Ti at the [1-10] Σ11 (113) symmetric tilt grain boundary in bcc Mo, optimal segregation site, A = 0.99 nm² per solute atom
functional: r2SCAN
minimum Ti-Mo distance from the solute: 2.68 Å
net atomic charge of the Ti solute (Bader): 1.31 e
on-site moment of the Ti solute by Hirshfeld population analysis: 0.00 Bohr magnetons
Voronoi volume of the Ti solute: 20.2 Å³